DFT results

HLE16 gives cubic CaMnCr₄Se₈ (F4̄3m, no. 216) (+0.5% axial strain in the [111] direction) a magnetic moment per atom of 1.21 μB/atom.
DFT (LDA) predicts that cubic Ba₂ZrGeO₆ (Fm3̄m, no. 225) has a volume of 12.8 Å³/atom.
HISS gives ZrPtGa2 (Cmcm) a calculated bandgap energy of 0.00 eV.
PET-OMAD-S (machine-learned potential) predicts that tetragonal MnFe (P4/mmm, no. 123) has a volume of 10.1 Å³/atom.
DFT-PBEsol gives trigonal Sn₂TiO₄ (P3̄m1, no. 164) an elastic stiffness coefficient c13 of 71.67 GPa, an elastic stiffness coefficient c33 of 198.2 GPa, an elastic stiffness coefficient c44 of 31.84 GPa, a ν (Hill average) of 0.351, a longitudinal sound velocity vl (polycrystalline) of 4.750 km s⁻¹ and a transverse wave speed cT in a polycrystalline solid of 2.276 km s⁻¹.
DFT-PBEsol gives PbN3Cl (P21/m) (+2.4% uniaxial strain along [001]) a static dielectric constant of 36.9.
DFT (r2SCAN) gives cubic NaMoAl₂F₆ (Fm3̄m, no. 225) a maximum site-projected spin moment of 1.953 μB.
PBEsol+D3 gives trigonal RbCdBiI₆ (P312, no. 149) (under 6 GPa pressure) a volume of 34.9 Å³/atom.
hybrid DFT (HSE06) gives rhombohedral GeSc₂STe₃ (R3m, no. 160) a N(E) within ~0.2 eV of EF of 0.205 states/eV per atom.
hybrid DFT (HSE06) gives tetragonal CaWO₄ (I4₁/a, no. 88) (-3% axial strain in the [001] direction) a calculated bandgap energy of 5.80 eV.
SOGGA predicts that tetragonal BeZn₂S₂Se (I4̄m2, no. 119) has a static dielectric constant of 9.0.
DFT-PBEsol gives tetragonal ZrCu₂Ga₂ (I4/mmm, no. 139) an enthalpy of formation of -0.35 eV per atom.
SCAN gives cubic Cs₂TiF₆ (Fm3̄m, no. 225) a median of the energy distribution of optical transitions of 12.96 eV.
SCAN predicts that tetragonal InAl₂BN₄ (P4̄2m, no. 111) (under 5 GPa pressure) has a calculated bandgap energy of 2.62 eV.
r2SCAN+SOC gives monoclinic InAl₃SbAs₃ (Pm, no. 6) a calculated lowest direct band-gap energy E_dir of 1.013 eV.
DSH gives rhombohedral CaZn₃SeTe₃ (R3m, no. 160) a calculated lowest direct band-gap energy E_dir of 2.801 eV.
MACE-MPA-0 (machine-learned potential) predicts that cubic NbNiSn (F4̄3m, no. 216) (under 1.5 GPa pressure) has a volume of 17.7 Å³/atom.
rVV10 gives monoclinic Ca₃Tl₃SeS₂Cl₃ (Cm, no. 8) a volume of 28.6 Å³/atom.
DFT (r2SCAN) predicts that cubic LuNbAl₄ (F4̄3m, no. 216) has a crystal density of 6.025 g/cc, an average nearest-neighbor distance of 2.782 Å, a unit-cell parameter a of 7.455 Å and an average of the 16 shortest interatomic distances from the Lu site of 3.126 Å.
HSEsol predicts that rhombohedral CdAlAsSe (R3m, no. 160) has a calculated lowest direct band-gap energy E_dir of 1.837 eV.
BEEF-vdW gives tetragonal Nb₂MoRu₄Ir (P4/mmm, no. 123) a N(E) within ~0.2 eV of EF of 1.126 states/eV per atom.
r2SCANh+SOC gives trigonal MgLaCuP₂ (P3m1, no. 156) ((112̄0) plane strained biaxially by -1.6%) a calculated lowest direct band-gap energy E_dir of 1.895 eV, an energy difference ΔE with respect to the unstrained lattice of 5.635 meV per atom and an average in-plane stress (tensile positive) of -2.803 GPa.
hybrid DFT (HSE06) predicts that cubic LaInF₆ (Fm3̄m, no. 225) ((001) plane strained biaxially by +1%) (remark: without LO-TO splitting) has a maximum zone-center phonon frequency (no LO-TO splitting) of 573 1/cm.
DFT (r2SCAN) gives orthorhombic SrN₆ (Fddd, no. 70) (under 7.5 GPa pressure) a wavenumber of the lowest-lying optical phonon at the Brillouin zone centre (negative if imaginary) of -74.20 1/cm.